Computed values

We ran LAK ΔSCF on r²SCAN geometries on a Hf atom (bonded to 2 N at 2.01 to 2.15 Å and 4 O at 2.08 to 2.25 Å; bonded to the added N; 2.2 Å into the amorphous HfO2 from the electrode's outer plane) at N on O's site (2.4 Å into the amorphous HfO2 from the electrode's outer plane) in a stack of TiN(001)–amorphous HfO<sub>2</sub>–TiN(001) junction (remark: atoms' shifts narrowly missed their lab check; one small model of the interface; the stack has a lower, rebuilt form; includes a wider rearrangement of the stack; a final state screened by an electron from the metal, up to 1 eV under the poorly screened one; the oxide's binding energies are probably too high) and found that its Hf 4f binding energy relative to gas-phase HfF<sub>4</sub> (solid referenced to the Fermi level, gas to the vacuum level) is -9.42 eV.
When a N–O defect pair (N<sub>P</sub>–O<sub>P</sub>) in InP (charge +1, atom: O with 3 In at 2.22 to 2.23 Å, part of the defect) is calculated with HSE06 ΔSCF on r²SCAN geometries (remark: such values missed their lab check; one k-point can split like atoms by about 0.3 eV), the O 1s binding energy minus that of oxygen substituting for phosphorus in charge state +1 is -0.45 eV.
We ran r²SCAN on bcc W Σ5 (310)[001] symmetrical tilt grain boundary with P impurity (lowest-energy interstitial site, one solute atom per 0.79 nm²) (remark: this method missed its lab check) and found that its segregation energy relative to a substitutional site in bulk W (negative = favorable segregation) is -2.84 eV.
We ran r²SCAN molecular dynamics on the recoil ejection of HfCl from the surface of m-HfO<sub>2</sub>(-111) (bare, then O exchanged for 2 Cl, 0.8/nm²) (outward-normal kick to the whole HfCl group incl. shared ligands, 5 Hf-O, 1 Hf-Cl and 1 Cl-Hf bonds to the surface, Hf 1.77 Å below the highest atom, 1.31 nm² cell, 0 K) (remark: not checked against measurements; may be off, as the trajectory didn't conserve energy well; it passes close to another atom; the threshold for a recoil of one of its atoms alone could be quite different) and found that its ejection threshold energy, Hf leaving as HfCl<sub>2</sub>O is 18.6 eV.
We ran optB88-vdW//rev-vdW-DF2 on the dissociation of adsorbed Si<sub>3</sub>H<sub>8</sub> into adsorbed SiH<sub>3</sub>SiH<sub>2</sub>SiH<sub>2</sub> and H on the F-covered, Si-terminated Mo<sub>3</sub>Si(110) surface (14.8 F nm⁻²) (surface cell area 1.35 nm²) (remark: the same calculation in rev-vdW-DF2 missed its lab check on clean surfaces' barriers; the layer has a lower arrangement that the search missed; the surface itself rearranges; counts from the reactant's rearranged layer; the top may be too high, as its layer is in a higher form than the reactant's; may include a further rebuilding of the surface; any barrier to entering the layer is left out) and found that its transition-state level on the energy profile, with the gas-phase reactant as zero is 0.17 eV.
We ran r²SCAN-D4/SMD//B3LYP-D4 on the cleavage of the Si-N bond in Si(NH<sub>2</sub>)(OH)<sub>2</sub>-NH<sub>2</sub> (Si3N4 cluster model) by aqueous HF in the presence of H<sub>3</sub>PO<sub>4</sub> (associative mechanism, 3 additional explicit waters, preformed etchant complex at 1 mol/L) (remark: this method missed its lab check) and found that its ΔG(INT3, adduct) vs. separated reactants at 25 °C is -94.8 kJ/mol, its fourth transition-state free energy with respect to infinitely separated reactants (silicon–nitrogen bond cleavage, 25 °C) is -49.4 kJ/mol and its Gibbs free energy of the product complex relative to the separated reactants at 25 °C is -123.3 kJ/mol.
When Re on Ga's site in β-Ga2O3 [C2/m] (charge +2, spin 1, on the Ga site with 6 O at a mean 2.00 Å, about C1 symmetry, nucleus: Ga with 4 O at 1.81 to 1.92 Å, 3.41 Å from the atom with the most spin) is calculated with DD-PBE0 on HSE06 geometries (remark: the isotropic part lacks core polarization), the A<sub>iso</sub>(⁶⁹Ga) is 30.8 MHz and the ⁶⁹Ga anisotropic hyperfine parameter b (A∥ = a + 2b) is 2.11 MHz.
When an interstitial Cl atom (Cl<sub>i</sub>) in Ta<sub>2</sub>C [P-3m1] (energetically preferred kick-out site, Cl on the C site with the C atom pushed off-lattice, Cl coordinated by 6 Ta, Cl<sub>2</sub> molecule as Cl source) is calculated with r²SCAN (remark: not checked against measurements; the lowest interstitial has a host atom off its site, which may take a high barrier to reach; in the undisturbed crystal it would dissolve less, bind to vacancies more strongly and perhaps move faster), the E<sub>sol</sub> (no ZPE) is 4.68 eV and the ZPE-corrected solution energy is 4.73 eV.
When a surface Cu atom (bonded to 9 Cu, and to I of the adsorbate; level with the adsorbate-free surface's top heavy atom; one of 9 alike) beside reacted SbI3 (split into Sb (on Cu) and 3 × I (on Cu)) on bare Cu(111) surface (adsorbed at a surface density of 1.14 × 10¹⁴ per cm²) is calculated with RPBE ΔSCF on r²SCAN+rVV10 geometries (remark: its lab check passed, but had no case like this; other products may be lower), the Cu 2p3/2 BE (vs. E<sub>F</sub>, one-point calibration to experiment) is 932.70 eV and the XPS chemical shift of Cu 2p3/2 from the substrate component is -0.11 eV.
We ran r²SCAN+rVV10//rev-vdW-DF2 on the decomposition of RhCl3* to RhCl2* + Cl* over Al/Rh-terminated RhAl(110) in the presence of preadsorbed atomic hydrogen (11.9 atoms/nm²) (slab cell with a surface area of 1.01 nm²) (remark: the same calculation in rev-vdW-DF2 missed its lab check on clean surfaces' barriers) and found that its transition-state energy relative to that on the clean surface, both referenced to the gas phase is 0.53 eV.
When F_O in amorphous In-Ga oxide (In:Ga = 1:5) (O site, d(Ga–O) = 1.84, 1.84, 1.92 Å in the defect-free cell) is calculated with HSE (remark: a learned potential made the glass; not checked against measurements; one site in one model; it settled at another place or with other bonds; includes a lasting rearrangement of the glass), the Fermi level, counted upwards from the conduction band minimum, at which the ion takes two electrons and parts into a neutral O vacancy and a distant ion (charge +1) is 0.35 eV.
When Sn(NMe2)4 adsorbed on Si(100)-(2×1), with one F on each dimer atom (non-dissociative adsorption, θ = 0.85 nm⁻²) is calculated with r²SCAN+rVV10 (remark: not checked against measurements; at best metastable, as a reacted form is lower in r2SCAN+rVV10), the adsorption energy (negative if bound) is -1.14 eV.
When an As–Cl defect pair (As<sub>Si</sub>–Cl<sub>C</sub>) in 4H-SiC (4H, q = 0, Cs symmetry) is calculated with HSE06 at r²SCAN's lattice, the mean separation of the defect's chlorine atom from 2 neighbouring silicon atoms is 2.189 angstrom.
We ran PBEsol ΔSCF on HSE06 geometries on an O atom (bonded to 1 Al at 1.81 Å and 2 Hf at 2.16 to 2.33 Å; bonded to the added Al; 1.9 Å into the monoclinic HfO2 from the interface) at an O vacancy with 2 Al in place of 2 Hf beside it (charge 0; 1.3 Å into the monoclinic HfO2 from the interface) in a stack of m-HfO<sub>2</sub>(001) on a-SiO<sub>2</sub> (remark: atoms' shifts narrowly missed their lab check; one small model of the interface) and found that its O 1s core-level shift relative to the mean binding energy inside the defect-free monoclinic HfO<sub>2</sub> is -0.43 eV, its initial-state part of the O 1s XPS chemical shift, measured from the mean line position within the monoclinic HfO<sub>2</sub> with the defect absent is -0.61 eV and its final-state contribution to the O 1s core-level shift relative to the average line inside defect-free monoclinic HfO<sub>2</sub> is 0.18 eV.
We ran r²SCAN on an O atom (neighbours Ga at 2.00 Å (which has 4 O), Ga at 2.01 Å (6 O), In at 2.18 Å (5 O), In at 2.22 Å (5 O); 2.34 Å from the defect) at interstitial H (charge -1; as H on metal; nearest metals Ga at 1.8 Å, In at 1.9 Å, Ga at 2.5 Å, Ga at 2.9 Å and Ga at 3.1 Å) in amorphous InGaO_x (In/Ga = 2/1) (remark: such values missed their lab check; a learned potential made the glass; usually not the lowest form at this charge) and found that its electric quadrupole coupling constant C_Q of the O-17 nucleus is 1.93 MHz and its η (EFG) is 0.51.
We ran TASK on In substituting for As near the interface between HfO<sub>2</sub> and In-terminated InAs(001) (1.1 Å into the InAs from interface 2, the lower cation-terminated (001) face of InAs against HfO2, at a site bonded to 4 In) (remark: one site in one model; a metastable level in HSE06; includes a wider rearrangement of the stack; its depth differs with its charge; the same calculation in HSE06 missed its lab check) and found that its Fermi level position above the InAs VBM where the stable charge state changes between +1 and 0 is 0.04 eV.